{"compound": "m-HfO2", "system": "Li in an interstitial position, ground-state structure at each charge state q", "method": "DD-r2SCAN", "remark": "not checked against measurements", "defect relaxation volume in charge state +1 at EF = E_VBM [Å^3]": 2.2, "defect relaxation volume in charge state +1 at EF = E_CBM [Å^3]": 3.4, "biaxial strain coefficient of the formation energy ((001) plane, tensile strain positive) in charge state +1, Fermi energy at the valence-band maximum [meV/%]": -31, "rate of change of formation energy with axial tensile strain, stress applied along [100] only, charge +1, electron chemical potential at the valence band maximum [meV/%]": -2}
{"compound": "adsorbed NO on bare Mo(110)", "system": "coverage 0.89 × 10¹⁴ cm⁻², molecular state", "method": "rev-vdW-DF2", "d_min(N_ads-Mo_surf) [Å]": 1.99}